Computed values

Calculations on an O atom (bonded to 2 In and 1 Ga at 1.84 to 2.16 Å) in low-density a-InGaZnO4 (ρ = 4.75 g/cm³) (defect-free, melt-quenched sample 8) with r2SCAN (remark: such values missed their lab check; a learned potential made the glass) yield a ¹⁷O QCC (C_Q) of 3.63 MHz and an asymmetry parameter of the nuclear quadrupole interaction of 0.09.
Calculations on the gas-phase dissociative electron attachment e⁻ + RhMeCl2 → RhMeCl⁻ + Cl with r2SCAN-D4//ωB97X-D3(BJ) (remark: not checked against measurements; a ground state's spin is unsure) yield a 0 K thermochemical limit for the reaction of 1.35 eV.
With ωB97M-V without VV10//ωB97X-D3(BJ), we obtain for gaseous GaCl2(OCH2CF3) (name: dichloro(2,2,2-trifluoroethoxo)gallium) (remark: not checked against measurements) an orientationally averaged static electronic polarizability of 12.4 Å^3.
With HISS, we obtain for O vacancy near the amorphous Al2O3/amorphous SiO2 interface (at a depth of 3.1 Å in amorphous SiO2 from interface 1, 2-fold coordinated by Si) (remark: one site in one model; includes a wider rearrangement of the stack; the same calculation in HSE06 missed its lab check) an effective Hubbard correlation energy U of the defect at charge +1 of -1.25 eV.
With PBE0-D3(BJ)//ωB97X-D3(BJ), we obtain for the dissociation of ZrCl3(NH2) into ZrCl2(NH2) and Cl in the gas phase (remark: not checked against measurements) a BDE at 0 K of 4.92 eV.
Calculations on nitrogen incorporated in place of oxygen in the amorphous In2O3 network (site: O, original bonds: O–In 2.07 Å, O–In 2.08 Å, O–In 2.14 Å) with HISS (remark: a learned potential made the glass; not checked against measurements, and a related check on crystals missed; a single hole may be bound too weakly; one site in one model) yield an E_c − ε(0/+1) of 1.12 eV, an E_c − ε(−1/0) of 0.24 eV, an ε(0/+1) − E_v of 1.85 eV and an ε(−1/0) − E_v of 2.72 eV.
With r2SCAN + T-matrix and Boltzmann transport, we obtain for Au on the C site in 4H-carborundum (space group P6_3mc, no. 186) (polytype 4H, site C_h, q = +3, N_def = 1E20 cm^-3, carrier scattering excluded, direction-averaged) (remark: this method missed its lab check on dopants that give free carriers) a κ_L (300 K, defect mass perturbation only) of 131 W m⁻¹ K⁻¹.
With r2SCAN-D4//ωB97X-D3(BJ), we obtain for the gas-phase ion-pair formation e⁻ + Cu(NH2)(acac) → Cu(acac)⁺ + NH2⁻ + e⁻ (acac: acetylacetonato) (remark: not checked against measurements) a 0 K thermochemical limit for the reaction of 9.46 eV.
Calculations on Cr on the Al site in magnesium aluminium oxide spinel with r2SCAN with HSE06 band edges (remark: less sure for a partly filled d or f shell; the host's gap may be too narrow; this method missed its lab check) yield an ε(0/+1) − E_v of 1.87 eV, an E_c − ε(0/+1) of 5.31 eV, an ε(−1/0) − E_v of 6.42 eV and an E_c − ε(−1/0) of 0.77 eV.
Calculations on H/W(110) with 4.7 H atoms nm⁻² adsorbed on the originally clean surface (0.85 nm² surface cell) with r2SCAN+rVV10 (remark: from a provisional projection) yield a H-W ICOHP (avg.), added H attached to 3 W of -1.67 eV and a mean H-W bond order (ICOBI) for added H bonded to 3 W of 0.22.
Calculations on the Sn–O bond-breaking reaction of HF with the Sn(OH)3-OSn(OH)2CH3 cluster (Sn-oxo photoresist model) in water (pathway with the entering group first bound to the metal, at 1 M etchant with 3 more explicit waters) with r2SCAN-D4/SMD//B3LYP-D4 (remark: this method missed its lab check; rough, as its top isn't a saddle; the metal has fewer neighbors than in many solids, so may react far more easily than its film; the metal may hold too few waters; ωB97M-V's barriers on metals are below measured ones; forms with a further bridge, which can be much lower, were left out) yield an overall free-energy barrier ΔG‡ (25 °C, largest climb from the reactants or any earlier minimum) of 38.8 kJ mol⁻¹ and a log10 of the Eyring rate constant per bond (s⁻¹) at 25 °C and 1 M etchant of 6.0.
With ωB97X-D3(BJ), we obtain for gaseous WO2I (name: iododioxotungsten) a distance between the central W atom and a coordinating O atom of 1.696 Å, a distance between W and I of 2.588 Å, an angle I-W-O of 120 degrees and an O–W–O interatomic angle of 111 degrees.
With r2SCAN+rVV10, we obtain for the reaction HfCp(NMe2)3 → C11H22HfN3* + H* (by C-H scission; HfCp(NMe2)3 = (cyclopentadienyl)tris(dimethylamido)hafnium) at a full inhibitor layer of butylamine (bound by BuNH2 → C4H10N* + ½ H2; 6.1 per nm²), less one molecule per cell, on clean Cu(111) surface (1.48 nm² supercell) (remark: a surface atom is drawn up, over an unknown barrier; an unconfirmed saddle) a QTAIM charge of the reacting Cu atom at the transition state of 0.10 e, a QTAIM charge of the reacting C atom at the transition state of 0.56 e and a QTAIM charge of the reacting H atom at the transition state of -0.34 e.
With r2SCAN ΔSCF on HSE06 geometries, we obtain for an Al atom (bonded to 5 O at 1.83 to 1.89 Å; 2.6 Å from the defect's centre; 4.9 Å into the amorphous Al2O3 from the interface) at interstitial H (charge +1; 4.1 Å into the amorphous Al2O3 from the interface) in a stack of amorphous Al2O3 on amorphous In3GaZn2O8 (remark: atoms' shifts narrowly missed their lab check; one small model of the interface; includes a wider rearrangement of the stack; the frozen core made Al's shifts 12% off in test molecules) an Al 2p binding energy shift relative to the average inside the defect-free amorphous Al2O3 of 0.61 eV.
Calculations on surface decomposition of SiCl2CH3* to SiClCH3* + Cl* on the Si termination of Mo3Si(110) with RPBE//rev-vdW-DF2 (remark: not checked against measurements) yield an energy of reaction with all species adsorbed separately of 0.08 eV.
Calculations on polar orthorhombic (Pca21) Hf0.5Zr0.5O2 with Si on 6.25% of the cation sites (lattice-matched to the polar phase's (111) plane under 0% biaxial strain, own minimum-energy orientation, cation disorder from a single Hf15Zr15Si2O64 SQS) with LDA (remark: not checked against measurements) yield a theoretical band gap (counting any defect levels) of 3.9 eV.
Calculations on H_i in a-In-Ga-Zn-O (In:Ga:Zn = 1:4:1) (E_F at the CBM, referenced to ½H2) with HSE06 (remark: a learned potential made the glass; the activation energy is too high, to judge by measurements) yield a SD over samples of E_f,min + E_m,LR, q = +1 of 0.13 eV.
With r2SCAN-D4/SMD//B3LYP-D4 with 12 explicit outer waters, we obtain for the aqueous-phase reaction [Cu(H2O)6]²⁺ + C2H7NO → [Cu(C2H7NO)(H2O)4]²⁺ + 2 H2O (ligand, in any protonation state: ethanolamine) (remark: the same calculation in ωB97M-V/SMD missed its lab check; the method's mean absolute error on like measurements is 1.9 log units) a base-10 logarithm of the binding constant K at 25 °C of 7.8.
Calculations on an O atom (bonded to 2 In and 1 Ga; 2.85 Å from the defect) at an O vacancy holding one H (charge -1; as H on metal; the missing O was bonded to 3 In and 1 Ga; nearest metals Ga at 2.3 Å, In at 2.3 Å, In at 2.4 Å, In at 2.5 Å and Zn at 3.1 Å) in amorphous In-Ga-Zn-O (In:Ga:Zn = 1:2:1) with r2SCAN (remark: such values missed their lab check; a learned potential made the glass; it may ionize in a larger cell; metals trap two of the electrons, and in HSE06 such forms are almost never as stable as charge +1; includes a lasting rearrangement of the glass) yield a ¹⁷O QCC (C_Q) of -4.92 MHz and an asymmetry parameter of the nuclear quadrupole interaction of 0.87.
With r2SCAN ΔSCF on r2SCAN+rVV10 geometries, we obtain for a C atom (in C7H6O; bonded to H, O and C, and to O of the surface) of reacted benzaldehyde (inserted into a surface Si-O bond) on amorphous SiO2 with 4.1 OH groups/nm² (coverage = 0.69/nm2) (remark: its lab check passed, but had no case like this; one small patch, and a learned potential made the glass; the surface is metastable, as it has a lower form; other products may be lower) a C 1s BE (vs. E_vac of the adsorbate-free surface, one-point calibration to experiment) of 294.06 eV.
With rev-vdW-DF2, we obtain for the reaction RhH(PF3)4(g) + SiH2Cl2(g) → RhSi(s) + 4 PF3(g) + 1/2 H2(g) + 2 HCl(g) (remark: this method missed its lab check, putting depositions too far uphill) an electronic energy of reaction of 1.68 eV, a reaction Gibbs energy at 200 °C with all gaseous species at partial pressures of 1 bar of -1.71 eV, a reaction Gibbs energy at 300 °C with all gaseous species at partial pressures of 1 bar of -2.35 eV and a reaction Gibbs energy at 400 °C with all gaseous species at partial pressures of 1 bar of -2.98 eV.
Calculations on rs-Zn0.67Mg0.33O with 16.7 cation% Be (σ = 0, single SQS configuration, Zn24Mg16Be8O48) with r2SCAN (remark: the same calculation in r2SCAN+rVV10 missed its lab check) yield an E − E_wz of 144.8 meV per formula unit.
Calculations on a C atom (in C9H24HfN3; bonded to 3 H and N; one of 3 alike) of the adsorbed product of the step Hf(NEtMe)4 → Hf(NEtMe)3* + NEtMe* on pristine (-111) facet of m-ZrO2 (coverage = 0.75/nm2) with r2SCAN+rVV10 (remark: the product may have lower forms) yield a length of the shortest carbon–hydrogen bond of 1.09 Å, a max. C-H bond distance of 1.10 Å, a carbon–nitrogen bond length of 1.46 Å and a height h above the top non-H atom of the adsorbate-free slab of 1.9 Å.
With r2SCAN, we obtain for Ti solute at the (10-12)[1-210] symmetrical tilt grain boundary in hcp Ru (solute concentration at the boundary of 1 atom/0.69 nm²) (remark: only its sign was checked against measurements) a ΔW_sep per solute atom (Rice-Wang), as-cleaved solute site, negative for embrittlement of -0.07 eV and a ΔW_sep (solute at its as-cleaved surface site) of -0.02 J m⁻².